Simulation summary

Within RPBE, a single Ag adatom at a close-packed step of fcc Co(100) is found to have a step attachment energy at the ascending step edge, relative to the terrace (negative if bound to the step) of -0.241 eV. HCHO* dissociation to CH2* and O* on Ir(111) with 1.9 preadsorbed methylcyclopentadienyl groups per nm² (A = 1.61 nm²) was studied in optB88-vdW//rev-vdW-DF2 (remark: the same calculation in rev-vdW-DF2 missed its lab check on clean surfaces' barriers; the clean surface's cell may differ in width), where its ΔETS relative to the clean surface (gas-phase reference for both) equals 0.07 eV. a single F adatom on Mg(0001) was studied in r2SCAN+rVV10 (remark: this method missed its lab check on barriers), where its adatom migration barrier for hopping in the most favourable direction equals 0.291 eV. the reactant complex of the gas-phase oxidative addition CoCl2 + CH4 → CoH(CH3)Cl2 (quartet) was studied in PBE0-D3(BJ)//ωB97X-D3(BJ) (remark: not checked against measurements), where its enthalpy relative to the separated reactants at 298 K equals -10.7 kJ mol⁻¹. An O atom (neighbours Zn at 1.90 Å (which has 4 O), Zn at 1.96 Å (4 O), Zn at 2.03 Å (3 O), Zn at 2.20 Å (4 O); 2.67 Å from the defect) at an O vacancy with one H 2.8 Å away (charge -1; as H on metal; the missing O was bonded to 3 Ga; the metals nearest to the vacant site are Ga at 1.5 Å, Ga at 1.6 Å, Ga at 2.5 Å, Zn at 3.3 Å and Zn at 3.7 Å) in amorphous gallium zinc oxide with an atomic Ga:Zn ratio of 1:2 was studied in r2SCAN meta-GGA (remark: such values missed their lab check; a learned potential made the glass; metals trap two of the electrons, and in HSE06 such forms are almost never as stable as charge +1; the sign means little, as η is near 1), where its ¹⁷O QCC (C_Q) equals 1.95 MHz and its EFG tensor asymmetry equals 0.98. Within GGA-PBEsol, Cr_Zr at the prismatic ⟨a⟩ edge dislocation in zirconium (Zr) (P63/mmc) (Burgers vector b = 1/3⟨11-20⟩, dislocation line ∥ [0001], glide plane (1-100), defect spacing along the line 10.2 Å) is found to have a Cr nearest-neighbour distance in bulk of 3.08 Å, a q_Löwdin(Cr), bulk of 0.50 e and a Hirshfeld μ(Cr), bulk site of 3.06 μB. Within DD-PBE0 on HSE06 geometries, the nitrogen–oxygen complex (N_P–O_P) in 3C-gallium(III) phosphide (0 charge state, S = 1/2, symmetry close to Cs) is found to have a N↑ − N↓ summed over all Ga atoms of 0.57 electrons, a N↑ − N↓ summed over all N atoms of 0.08 electrons, a N↑ − N↓ summed over all O atoms of 0.07 electrons and a N↑ − N↓ summed over all P atoms of 0.28 electrons. Within LAK on r2SCAN geometries, an O atom (bonded to 1 In and 2 Ga; 2.39 Å from the defect) at an O vacancy (charge +2; the missing O was bonded to 1 In and 2 Ga; nearest metals Ga at 1.7 Å, In at 2.3 Å, Ga at 2.9 Å, Ga at 3.0 Å and In at 3.5 Å) in amorphous phase of In-Ga-Zn-O with 3:2:1 cation stoichiometry (remark: such values missed their lab check; a learned potential made the glass) is found to have a ¹⁷O QCC (C_Q) of 4.56 MHz. Within r2SCAN meta-GGA, Mg-Hf co-doped wurtzite GaN with 16.7% Mg and 16.7% Hf on the cation sites ((0001) film biaxially strained by 0%, one Ga32Mg8Hf8N48 SQS, P reversal in 48 f.u., lowest path found, path unconstrained) (remark: not checked against measurements) is found to have a polarization switching barrier of 84.6 meV per formula unit. S on Ge's site next to interstitial O in diamond-cubic Ge (Fd-3m) (at the measured lattice, charge +2, Cs symmetry, local vibrational mode: the highest of 3, an asymmetric Ge-O-Ge stretch) was studied in r2SCAN meta-GGA, where its harmonic wavenumber shift Δν on substituting ¹⁸O for ¹⁶O at the defect's oxygen site equals -43.4 1/cm. Within r2SCAN+rVV10//rev-vdW-DF2, C2H5 on Ru(0001) + 3.1 Me-amd/nm² precoverage (1.59 nm² cell, Me-amd: N,N'-dimethylacetamidinate) (remark: the same calculation in rev-vdW-DF2 missed its lab check on clean surfaces) is found to have a formation energy referenced to gas-phase CH4 and H2 of 1.46 eV. The iron–tin complex (Fe_Ga–Sn_Ga) in β-gallia (lowest-energy structure taken separately for each charge) was studied in r2SCAN meta-GGA (remark: not checked against measurements), where its (0/+1) donor level above the valence band equals 2.76 eV, its pressure coefficient of the energy separation from the VBM up to the (+1/0) level equals 17 meV/GPa and its shift per unit pressure of the (+1/0) trap depth measured from the conduction band edge, EC − ET equals 28 meV/GPa.